Computed values

Calculations on a Sb substitutional on N (SbN) in beta-silicon nitride (charge +1, spin 1/2, on the N site with 3 Si at a mean 1.74 Å, about Cs symmetry) with PBEsol on HSE06 geometries (remark: this charge is never the stable one) yield a N↑ − N↓ summed over all N atoms of 0.45 electrons, a N↑ − N↓ summed over all Sb atoms of 0.32 electrons and a N↑ − N↓ summed over all Si atoms of 0.23 electrons. With DFT-r2SCAN, we obtain for (0001) cleavage with Li replacing Ru atoms at the fracture plane in ruthenium (Ru) (P6₃/mmc) (3.95 Li per nm² or 1 per 4 primitive cells of the plane, neutral cell, cut between atomic planes 2.13 Å apart, with Li in the crystal before cleaving) a q_Bader(Li) of 0.84 e, a d_min(Li-Ru) of 2.646 Å and a length increase ΔL perpendicular to the sheet of -0.06 Å. Calculations on H adlayer on the mixed Co/Si-terminated CoSi(100) surface (1.17 nm² cell) with RPBE//rev-vdW-DF2 (remark: not checked against measurements; the surface itself rearranges) yield a mean formation energy per adsorbate at 23.9 per nm², against H₂(g) of 0.12 eV. With DFT-r2SCAN, we obtain for Pd migration by the vacancy mechanism in RuAl (Pm-3m) (on Ru's site, paired with a vacancy of Ru) a Bader charge of Pd in the lowest-energy configuration of -1.64 e, a magnetic moment of Pd in the lowest-energy state of 0.0 μB, a relaxation volume in the lowest-energy state of -0.4 Å^3, a shortest Pd-Al distance in the lowest-energy state of 2.64 Å and a shortest Pd-Ru distance in the lowest-energy state of 2.94 Å. Calculations on Ga/Ta-codoped ZrO₂ in the antipolar Pbca phase, 6.25 cation% Ga and 6.25 cation% Ta (stress-free, one quasi-random Zr28Ga2Ta2O64 cell) with DFT-r2SCAN (remark: not checked against measurements) yield a smallest pseudocubic lattice constant of 5.017 Å, a length of the middle pseudocubic axis of 5.076 Å and a length of the longest pseudocubic cell edge of 5.242 Å. Calculations on S interstitial migration in copper dialuminide (CuAl₂) (I4/mcm) with PBEsol on rescaled r2SCAN geometries (remark: not checked against measurements) yield an Em (3D diffusion, without ZPE) of 1.68 eV and a 3D diffusion barrier with r2SCAN zero-point correction of 1.66 eV. With HSE06 on r2SCAN geometries, we obtain for a Ga atom (bonded to 4 O at 1.83 to 1.86 Å) in a-InGaZnO₄ (low density, 5.53 g/cc) (defect-free, quenched sample 3) (remark: such values missed their lab check; a learned potential made the glass) a quadrupole interaction constant C_Q of the ⁷¹Ga nucleus of 17.0 MHz. With rev-vdW-DF2, we obtain for CH2C(CH2)N adsorbed on Ni/Si-terminated NiSi(111) precovered with 13.0 Si per nm² (1.16 nm² cell) a smallest bond length between C of the adsorbate and Si of the surface of 1.93 Å, a smallest bond length between N of the adsorbate and Si of the surface of 1.75 Å, a longest C–H bond in the adsorbed species of 1.11 Å, a max. C-C bond length (adsorbate) of 1.50 Å and a r(C–N) within the adsorbate of 1.42 Å. Calculations on O₂ on Si-terminated Mo₃Si(110) with RPBE//rev-vdW-DF2 (remark: the same calculation in rev-vdW-DF2 missed its lab check) yield an adsorption energy E_ads (negative = bound) of -1.83 eV and a formation energy ΔEf with respect to gaseous H₂O and H₂ of 2.89 eV. Calculations on the reaction Si-C + H2O → Si-OH + H-C of one molecule with one Si-C bond in hydrogenated amorphous silicon carbide (SiC:H) with 42% H (modelled as Si40C44H60) (at one 1.86 Å bond picked as typical, with the attacked Si bonded to 1 H and 3 C, and the leaving C to 4 Si at angles of 95°, 104° and 109° to the bond) with r2SCAN+rVV10 (remark: barely checked against measurements; the glass is a bond-switching model; probably about 0.2 eV too low, to judge by coupled cluster on molecules) yield a saddle-point energy (isolated molecule + pristine glass taken as zero) of 2.34 eV and an Ea (from the molecule's lowest state next to the bond) of 2.63 eV. With DFT-r2SCAN, we obtain for interstitial H near the interface of SiO2 on Si(111) (2.5 Å into the Si from interface 2, bonded to 2 Si at charge +1, bonded to 1 Si at charge -1, Fermi level at the VBM of Si, against H2 molecules) (remark: one site in one model; not checked against measurements) a formation energy (q = +1) of 1.05 eV, a formation energy (q = 0) of 1.64 eV and a formation energy (q = -1) of 2.17 eV. With scalar-relativistic LDA, we obtain for an isolated system of one neutral fluorine atom and one neutral neon atom (lowest electronic state found, relative to the separate atoms) (remark: not checked against measurements) an interatomic potential energy U(r) at r = 1.3 Å of 4.783 eV, an interatomic potential energy U(r) at r = 1.4 Å of 2.665 eV, an interatomic potential energy U(r) at r = 1.5 Å of 1.404 eV, an interatomic potential energy U(r) at r = 1.6 Å of 0.673 eV, an interatomic potential energy U(r) at r = 1.8 Å of 0.045 eV and an interatomic potential energy U(r) at r = 2 Å of -0.106 eV. With HISS, we obtain for O-deficient site (V_O) with added N close to the a-HfO₂/a-InGaZn₄O₇ interface (1.8 Å into the amorphous InGaZn4O7 from interface 1) (remark: one site in one model; a metastable level in HSE06; the glass itself may hold the carrier; includes a wider rearrangement of the stack; the same calculation in HSE06 missed its lab check) an E(+3/+2) − EV, with EV of amorphous InGaZn₄O₇ of 2.85 eV. With r2SCAN+rVV10, we obtain for rutile-structured TiO₂ with Ti-site Hf substitution (1 in 8 f.u.) ((001) film at 0% biaxial strain, space group C2/m) (remark: not checked against measurements) a ΔE_strain relative to the unstrained structure of 0.0 meV per formula unit and an avg. in-plane stress (tensile +, compressive −) of 0.0 GPa. Calculations on the reaction F(g) → F(surface) on F adsorbed on clean InP(110), coverage 1.4 nm⁻² (1.47 nm² cell) with HSE06//r2SCAN+rVV10 (remark: r2SCAN+rVV10 missed its lab check on metals) yield an avg. reaction energy, zero to current coverage of -3.78 eV. With transition-state theory on HSE06-D3(BJ)//r2SCAN+rVV10, we obtain for the reaction O-H* + Hf(NMe2)4 → O-Hf(NMe2)3* + HNMe2 (Hf(NMe2)4 = tetrakis(dimethylamido)hafnium) at a full inhibitor layer of butylphosphonic acid (bound by BuPO3H2 + OH* → PC4H10O3* + H2O; 3.4 per nm²), less one molecule per cell, on OH-terminated amorphous TiO₂ (4.1 OH nm⁻²) (1.46 nm² cell, gas at 10 Pa) (remark: not checked against measurements; an unconfirmed saddle; one patch of a glass that a learned potential made; the reference layer relaxed to a lower form; the separated products may be too high; with estimated vibrations) a base-10 logarithm of the per-site net rate in s⁻¹ at 150 °C, assuming no competing reactions of -13.2, a base-10 logarithm of the per-site net rate in s⁻¹ at 250 °C, assuming no competing reactions of -10.9 and a base-10 logarithm of the per-site net rate in s⁻¹ at 350 °C, assuming no competing reactions of -9.5. With r2SCAN-D4/SMD//B3LYP-D4 with no outer waters, we obtain for the aqueous conversion of [Ce(OH)3(H2O)3] (distorted octahedral, doublet) to [Ce(OH)3(H2O)] (tetrahedral, doublet) (balanced by liquid water) (remark: not checked against measurements; Ce's f orbital was held fixed, which can move it by several kJ/mol) a standard Gibbs energy difference (products − reactants) at 25 °C of 3.2 kJ/mol. Calculations on a Zn atom (bonded to 5 O; 2.50 Å from the defect) at interstitial H (charge +1; as a hydroxyl; nearest metals Zn at 2.4 Å, Zn at 2.5 Å, Zn at 2.7 Å, Ga at 3.1 Å and Ga at 3.1 Å) in amorphous mixed oxide of indium, gallium and zinc in the atomic proportions 1:2:1 with HSE06 on r2SCAN geometries (remark: such values missed their lab check; a learned potential made the glass) yield a ⁶⁷Zn C_Q of 14.3 MHz. With DD-PBE0 on HSE06 geometries, we obtain for the N–As complex (Nᵢ–As_Si) in diamond cubic silicon (charge +1, spin 1/2, about C1 symmetry, nucleus: Si with 1 N at 1.74 Å and 3 Si at 2.29 to 2.63 Å, with the most spin) (remark: this charge is never the stable one; the isotropic part lacks core polarization) a Fermi-contact hyperfine coupling a for silicon-29 of -145 MHz and a b(²⁹Si) (A∥ = a + 2b) of -44.5 MHz. With r2SCAN on r2SCAN+rVV10 geometries, we obtain for an O atom (in CO; bonded to C, and to W of the surface) of reacted tricarbonyl(1,3-cyclohexadiene)ruthenium (split into C8H8O2Ru (on W) and CO (on W)) on clean W(110) (coverage 0.88 per nm²) (remark: other products may be lower) a ground-state q_Bader(O) of -1.17 e, a final-state partial charge on O from Bader analysis, including the charge of the core hole of -0.77 e and an adsorbate Bader electron gain in the core-hole state (overstates charge transfer) of 0.89. With scalar-relativistic r2SCAN, we obtain for an isolated system of one neutral potassium atom and one neutral copper atom (lowest electronic state found, positive if the Cu end is positive) a dipole moment at a separation of 0.5 Å of -5.24 D, a dipole moment at a separation of 0.6 Å of -1.49 D, a dipole moment at a separation of 0.7 Å of -0.79 D, a dipole moment at a separation of 0.8 Å of -2.13 D, a dipole moment at a separation of 0.9 Å of -3.11 D and a dipole moment at a separation of 1 Å of -3.94 D. Calculations on the (111) coherent twin boundary in boron nitride (BN) (F-43m) (a rotation twin, under 2% compressive biaxial strain in the plane) with DFT-r2SCAN yield an expansion normal to the fault plane of 0.017 Å and a potential energy offset for electrons across the fault, cation-face side minus anion-face side of 0.027 eV. With HSE06 on r2SCAN geometries, we obtain for a Ga atom (bonded to 4 O; 3.76 Å from the defect) at interstitial H (charge +1; as a hydroxyl; nearest metals Ga at 2.4 Å, In at 2.7 Å, Ga at 2.8 Å, Ga at 3.0 Å and In at 3.2 Å) in a-InGaO (In:Ga = 2:1) (remark: such values missed their lab check; a learned potential made the glass) a quadrupole interaction constant C_Q of the ⁷¹Ga nucleus of 17.3 MHz. Calculations on the gas-phase reaction HfCl4 + Si(O)(OSiH3)2 → Hf(OSiCl(OSiH3)2)Cl3 (second reactant: a molecular model of a silanone, which is an Si=O; surface modeled: silica) with PW6B95-D3(BJ)//ωB97X-D3(BJ) (remark: not checked against measurements) yield an enthalpy change from reactants to products at 298 K of -296.1 kJ/mol. Calculations on gaseous GeMe3Br (name: bromotrimethylgermane) with ωB97M-V//ωB97X-D3(BJ) yield a cation relaxation energy (E_relaxed − E_neutral geometry) of -0.37 eV. With DFT-r2SCAN, we obtain for Si at the coincidence interface of Mo(110) with Ti(0001) (one solute atom per 1.05 nm², matched at 15:14 surface cells, rotated by 0.4°, Ti strained by 1.4% and -0.6%) (remark: not checked against measurements; an idealized interface, with no sites tried inside the Ti; the partner has distorted; the host has moments that may be an artifact) a solute energy on the Ti cleavage surface minus that on a substitutional site in bulk Mo (negative means segregation) of 0.14 eV. With a collision-limit estimate on CCSD(T)//PBE0-D3(BJ), we obtain for the gas-phase reaction [Li(OH)]2 → 2 Li(OH) (remark: not checked against measurements) an upper-bound log10 k(p→∞) at 200 °C, with k in s⁻¹ of -11.3, an upper-bound log10 k(p→∞) at 300 °C, with k in s⁻¹ of -6.4 and an upper-bound log10 k(p→∞) at 400 °C, with k in s⁻¹ of -2.9. With harmonic transition-state theory on r2SCAN+rVV10//rev-vdW-DF2, we obtain for the surface reaction IrO₃_ads → IrO₂_ads + O_ads on single-crystal Ir(111) (remark: the same calculation in rev-vdW-DF2 missed its lab check on barriers) a log10(kf/s⁻¹) at 200 °C of 9.2, a log10(kf/s⁻¹) at 300 °C of 9.8, a log10(kf/s⁻¹) at 400 °C of 10.2 and a log10 kb (s⁻¹ per site, unit coverages) at 300 °C of 1.6. With DFT (LDA), we obtain for wurtzite AlN with Zn on 25% of the cation sites and W on 8.33% of the cation sites (stress-free, one quasi-random Al32Zn12W4N48 cell, uniform polarization reversal through the layered hexagonal structure) (remark: not checked against measurements; an electronic state is unsure; a structure has almost no gap, so the k-mesh may be too coarse) a ferroelectric switching barrier of 173.9 meV per formula unit and an energy of the polarization-reversed state with respect to the starting state, for a fixed dopant arrangement of 18.5 meV per formula unit. Calculations on a surface O atom (bonded to 3 Zr, and to B of the adsorbate; 0.8 Å below the adsorbate-free surface's top heavy atom) beside reacted B2H6 (rearranged) on hydroxylated monoclinic ZrO₂(-111) surface (4.5 bridging OH/nm²) (coverage 0.75 per nm²) with HSE06 ΔSCF on r2SCAN+rVV10 geometries (remark: its lab check passed, but had no case like this; other products may be lower) yield an O 1s binding energy (referenced to the vacuum level of the adsorbate-free surface, calibrated to one measured line) of 536.01 eV and a XPS chemical shift of O 1s from the substrate component of 1.37 eV. With transition-state theory on r2SCAN+rVV10, we obtain for the reaction C2H2(g) → C2H2* (addition to dangling bonds; one C atom bonds to each site) at two neighbouring atoms of a step's edge (bare C and bare C) on stepped 4H-SiC(0001) surface with bilayer steps, H-terminated except at the reaction site (2.62 nm² cell) (remark: this method missed its lab check on barriers; a spin crossing wasn't calculated) a log10 of the gas-surface reaction rate in s⁻¹ per free site at a reactant gas pressure of 1 Torr and 1100 °C of 2.8, a log10 of the gas-surface reaction rate in s⁻¹ per free site at a reactant gas pressure of 1 Torr and 1350 °C of 3.0 and a log10 of the gas-surface reaction rate in s⁻¹ per free site at a reactant gas pressure of 1 Torr and 1600 °C of 3.2. With r2SCAN+rVV10, we obtain for the reaction Si-O + H2O → Si-OH + H-O of one molecule with one Si-O bond in borophosphosilicate glass with three B and two P to 14 Si (modelled as Si28B6P4O75) (at one 1.65 Å bond picked for a low product, with the attacked Si bonded to 4 O, and the leaving O to 1 P and 1 Si at an angle of 137° to the bond) (remark: barely checked against measurements; the glass is a bond-switching model; probably about 0.2 eV too low, to judge by coupled cluster on molecules) a saddle-point energy (isolated molecule + pristine glass taken as zero) of 0.66 eV and an Ea (from the molecule's lowest state next to the bond) of 0.73 eV.